Computed values

crystal, case, method, remark, result
CH₂C(O)CHC(CH₂)O adsorbed on I-precovered Rh(111) with 3.0 I atoms per nm², supercell area of 1.01 nm², rev-vdW-DF2, this method missed its lab check on clean surfaces, "formation energy (against CH4(g), H2O(g) and H2(g)) 4.76 eV; change in adsorption energy from the clean surface (positive if weaker) 0.28 eV"
RuO(acac) on Ru(101̄5), acac: acetylacetonate, rev-vdW-DF2, this method missed its lab check, "formation energy (against Ru(s), CH4(g), H2O(g) and H2(g)) 2.99 eV"
NH₂ on Cp-precovered Mo(110) (1.7 Cp/nm²), supercell area of 1.75 nm², optB88-vdW//rev-vdW-DF2, the same calculation in rev-vdW-DF2 missed its lab check on clean surfaces, formation energy (against NH3(g) and H2(g)) -1.18 eV
interstitial O in amorphous InGaZnO4 (cooled at 3 K/ps), "at a site where it rests at charge 0 as a peroxide ion, with O bonded to Ga at 1.92 Å, In at 2.22 Å, and O bonded to Ga at 1.94 Å, In at 2.14 Å, Fermi level at the conduction band minimum, against ½O2", HISS, "a learned potential made the glass; not checked against measurements, and a related check on crystals missed; one site in one model", formation energy (charge 0) 0.70 eV; formation energy (charge -2) -1.36 eV
Al(C2H5)Cp adsorbed on Al-terminated θ-CuAl2(001), -, optB88-vdW//rev-vdW-DF2, the same calculation in rev-vdW-DF2 missed its lab check; a bond is so stretched that an adsorbate may be little more than its pieces, "formation energy (against Al(s), CH4(g) and H2(g)) 6.05 eV"
Ir(CH2CHCH2)2 adsorbed on Ir(111), -, rev-vdW-DF2, this method missed its lab check, "formation energy (against Ir(s), CH4(g) and H2(g)) 4.64 eV"